First-principles data

Calculations on the reaction Ga-O + NH3 → Ga-NH2 + H-O of one molecule with one Ga-O bond in Ga₂O₃ glass (product structure, from one representative bond of length 2.01 Å between the attacked Ga (bound to 6 O) and the departing O (bound to 3 Ga, at 112° and 136° to the bond)) with r²SCAN+rVV10 (remark: a learned potential made the glass; other bonds change too) yield a r(Ga_attacked–O_leaving) of 2.57 Å, a r(Ga_attacked–N_molecule) of 1.94 Å, a distance of the transferred hydrogen atom from the molecule's nitrogen atom of 3.25 Å and a leaving O–transferred H separation of 1.01 Å.
With r²SCAN+rVV10, we obtain for the reaction Ga-O + H2O → Ga-OH + H-O of one molecule with one Ga-O bond in amorphous InGaZnO4 (at one 1.87 Å bond picked as typical, with the attacked Ga bonded to 5 O, and the leaving O to 1 Ga, 2 Zn and 1 In at angles of 103°, 106° and 131° to the bond, with the molecule beside it, before it reacts) (remark: a learned potential made the glass; other bonds change too) a r(Ga_attacked–O_leaving) of 1.86 Å, a r(Ga_attacked–O_molecule) of 3.83 Å, a distance of the transferred hydrogen atom from the molecule's oxygen atom of 0.98 Å and a leaving O–transferred H separation of 4.04 Å.